TASK run on CaH₂ (No. 225) finished: theoretical TASK band gap indirectness (E_dir − Eg) = 2.47 eV
TASK run on Li₂GeMoO₆ (No. 146) finished: theoretical TASK band gap indirectness (E_dir − Eg) = 0.02 eV
TASK run on Ag2HgI4 (I-42m) finished: theoretical TASK band gap indirectness (E_dir − Eg) = 0.00 eV
TASK run on CdS₂C₂N₂ (No. 14) finished: theoretical TASK band gap indirectness (E_dir − Eg) = 0.32 eV
TASK run on Ra2SrBr6 (P-62m) finished: theoretical TASK band gap indirectness (E_dir − Eg) = 0.00 eV
TASK run on ZnLi₂Br₄ (No. 31) finished: theoretical TASK band gap indirectness (E_dir − Eg) = 0.00 eV
TASK run on Cu₃AgBaSe₃ (No. 63) finished: theoretical TASK band gap indirectness (E_dir − Eg) = 0.67 eV
TASK run on chalcopyrite ZnSiAs₂ finished: theoretical TASK band gap indirectness (E_dir − Eg) = 0.00 eV
TASK run on Cd₂P₂Se₆ (No. 148) finished: theoretical TASK band gap indirectness (E_dir − Eg) = 0.34 eV
TASK run on SnSO₄ (No. 11) finished: theoretical TASK band gap indirectness (E_dir − Eg) = 0.24 eV